Computed values

1. Ag₃Ir(CN)₆ [Cm, monoclinic]: DD-r2SCANH with spin-orbit coupling excess of the smallest direct bandgap over the fundamental bandgap at the DD-r2SCANH level 0.07 eV
2. Zr₂N [I4₁/amd, tetragonal]: DFT (r2SCAN) ρph(300 K) along the best-conducting direction (r2SCAN) 44.61 μΩ·cm, resistivity anisotropy ρ_max/ρ_min (r2SCAN) 1.05, electrical resistivity due to phonon scattering at 77 K, calculated with Ziman's formula and the r2SCAN functional 5.89 μΩ·cm, phonon-limited temperature coefficient of resistivity α (r2SCAN, 300 K) 0.40 % per K, r2SCAN Drude scattering time τ at 300 K 10.0 fs, plasma energy ħω_p (r2SCAN) 3.26 eV
3. Hg₂WO₄ [C2/c, monoclinic]: DFT (r2SCAN) conduction-band effective mass 0.61 m_e
4. La₄O₅S [P3̄m1, trigonal]: DFT (r2SCAN) magnetization M 0.0 Bohr magnetons per atom
5. Co₃Sn₃H [P6̄m2, hexagonal]: DFT (r2SCAN) (remark: the magnetic order is undecided) magnetization M 0.0 Bohr magnetons per atom
6. AcPd₃H [Pm3̄m, cubic]: DFT (r2SCAN) calculated density 11.12 g/cc, formation energy with respect to competing phases 132 meV per atom, E_coh 4.16 eV atom⁻¹, DOS at EF 0.39 per eV per atom
7. SrPtSe₂ [P4/mbm, tetragonal]: DFT (r2SCAN) calculated density 7.69 g/cc, formation energy with respect to competing phases 84 meV per atom, E_coh 4.43 eV atom⁻¹
8. HgTaS2 [Aem2]: rev-vdW-DF2 magnetization M 0.0 Bohr magnetons per atom
9. CaTa2O6 [Pmc21]: DFT-PBEsol magnetization M 0.0 Bohr magnetons per atom
10. GdRuAl [Cmcm]: DFT (r2SCAN) calculated density 8.49 g/cc, formation energy with respect to competing phases 35 meV per atom, E_coh 5.16 eV atom⁻¹, DOS at EF 0.64 per eV per atom
11. Na5CaRh2Ge2 [P4mm]: r2SCAN, from the optical spectrum Drude plasma frequency 3.44 eV
12. AgBiF₄ [I4₁/amd, tetragonal]: hybrid DFT (HSE06) theoretical minimum direct energy gap 4.84 eV